| Crystal | Space group | Theory | Remark | Total magnetic moment per atom [μB/atom] |
|---|---|---|---|---|
| Be$_{3}$MoN$_{4}$ | P-43m, #215 | HSE | - | 0.0 |
| ScSbTe$_{3}$ | Fddd, #70 | HSE | - | 0.0 |
| Nb$_{3}$TeBr$_{3}$Cl$_{4}$ | P3m1, #156 | r²SCAN+D4 | - | 0.0 |
| PbGe2Te4 | R-3m | rev-vdW-DF2 | - | 0.0 |
| SrLaNiO$_{4}$ | I4mm, #107 | r²SCAN | - | 0.0 |
| Ti$_{4}$O$_{3}$N | Pm-3m, #221 | r²SCAN | - | 0.0 |
| Au$_{7}$InGa$_{3}$Rh$_{3}$O$_{14}$ | P-3, #147 | r²SCAN | - | 0.0 |
| Pt$_{3}$Se$_{4}$ | R-3m, #166 | r²SCAN+D4 | - | 0.0 |
| BiScSe$_{3}$ | P2$_{1}$/m, #11 | r²SCAN+rVV10 | - | 0.0 |
| AuGaS$_{2}$ | Fdd2, #43 | r²SCANh | - | 0.0 |
| AsP | P3m1, #156 | r²SCAN | - | 0.0 |
| Na$_{4}$WO$_{5}$ | P2$_{1}$/c, #14 | r²SCAN | - | 0.0 |
| NaGaGe$_{3}$ | Pnma, #62 | rev-vdW-DF2 | - | 0.0 |
| Mg$_{5}$Ga$_{6}$O$_{14}$ | P-1, #2 | HSEsol | - | 0.0 |
| Y$_{2}$InThN$_{2}$ | P6$_{3}$/mmc, #194 | GGA-PBEsol | - | 0.0 |
| ordered CdTe$_{0.25}$S$_{0.75}$ | P-4m2, #115 | r²SCAN | - | 0.0 |
| Sn3GeSe4 | Pm | r²SCAN+rVV10 | - | 0.0 |
| SrYAlTiO$_{6}$ | Pc, #7 | MS2 | - | 0.0 |
| Au$_{4}$Be$_{3}$ | Im-3m, #229 | r²SCAN | - | 0.0 |
| ScPtP | Pnma, #62 | r²SCAN | - | 0.0 |
| LiBO2 | P21/c | r²SCAN+rVV10 | - | 0.0 |
| MoNa2O6Ti | R3, No. 146 | r²SCAN | - | 0.0 |
| Ba6Sn2NCl | P21/c | HSEsol | - | 0.0 |
| LiAlTiO$_{4}$ | P4$_{3}$22, #95 | r²SCANh | - | 0.0 |
| ZnPCl | P6$_{3}$/mmc, #194 | r²SCANh | - | 0.0 |
| LiPt$_{3}$O$_{6}$ | Cmmm, #65 | r²SCAN | the magnetic order is undecided | 0.1 |
| Sr$_{8}$MnGe | R3m, #160 | r²SCAN | - | 0.5 |
| CuHfZr$_{3}$Ta$_{3}$O$_{16}$ | P1, #1 | r²SCAN | - | 0.0 |
| PdSiSe | P2$_{1}$3, #198 | r²SCAN+rVV10 | - | 0.0 |
| BaRe$_{2}$O$_{8}$ (barium perrhenate) | P-3, #147 | r²SCAN | - | 0.0 |
| MgCuBe$_{4}$ | F-43m, #216 | GGA-PBEsol | - | 0.0 |
| Ba$_{2}$Ta$_{15}$O$_{32}$ | R-3, #148 | r²SCAN | - | 0.0 |